Within MACE-MPA-0 (machine-learned potential), MgVGe (P4/nmm) is found to have a ΔE<sub>f</sub> of -0.2 eV/atom. Within HSE06+D3(BJ), Hf3Se2 (I4/mmm) (remark: doubtful: it includes the strain energy of another functional's geometry) is found to have a ΔE<sub>f</sub> of -1.1 eV/atom. ordered Mg<sub>0.5</sub>Hg<sub>0.5</sub>Se (#33) was studied in DFT (LDA) (remark: doubtful: it includes the strain energy of another functional's geometry), where its ΔE<sub>f</sub> equals -0.7 eV/atom. Within DFT-r2SCAN, molybdenum(III) oxide (#167) is found to have a ΔE<sub>f</sub> of -1.9 eV/atom. An atomically thin sheet of Ti<sub>2</sub>SnPtSe<sub>8</sub> (#12) (1 layer thick) was studied in MACE-MPA-0 (machine-learned potential) (remark: doubtful: it includes the strain energy of another functional's geometry), where its ΔE<sub>f</sub> equals -0.7 eV/atom. Within PET-OMAD-S (machine-learned potential), Ba<sub>2</sub>SrGa (#123) is found to have a ΔE<sub>f</sub> of -0.2 eV/atom. Ru<sub>2</sub>Cu<sub>3</sub>Pt<sub>5</sub>Al<sub>4</sub> (#38) was studied in r²SCAN+SOC (remark: doubtful: it includes the strain energy of another functional's geometry), where its ΔE<sub>f</sub> equals -0.3 eV/atom. Within DFT-r2SCAN, Sc<sub>6</sub>Se<sub>2</sub>TeS<sub>3</sub> (#5) is found to have a ΔE<sub>f</sub> of -1.9 eV/atom.